First-principles data

1. cubic BN, carbon-vacancy pair (CN–VB), defect charge 0, point group C3v: HSE06 at r²SCAN's lattice average C–B bond length over 3 bonds to the defect C 1.557 Å